Simulation summary

[r2SCAN+rVV10] Pm-3m TbZn(110) on P63/mmc Ru(0001): ideal work of separation (W_sep) = 3.90 J/m^2, smallest cross-interface atomic separation = 2.54 Å, ΔΦ (TbZn relative to Ru) = -1.46 eV
[r2SCAN+rVV10] film of GaN(10-10) [P6_3mc] on ZnPtF6(01-12) [R-3]: ideal work of separation (W_sep) = 0.861 J/m^2, smallest cross-interface atomic separation = 1.94 Å, interfacial dipole energy = -2.00 eV
[r2SCAN+rVV10] film of Cu3Al(001) [Pmmn] on Mo2N(100) [I4_1/amd]: ideal work of separation (W_sep) = 3.03 J/m^2, smallest cross-interface atomic separation = 2.16 Å, ΔΦ (Cu3Al relative to Mo2N) = 0.905 eV
[r2SCAN+rVV10] Sn(100)/N-terminated ε-TaN-type TaN(11−21) stack: separation work = 1.47 J/m^2, adhesion energy W_ad (capped at twice the metal's surface energy) = 1.19 J/m^2, Young contact angle θ_Y = 0 deg, interfacial spacing d = 2.13 Å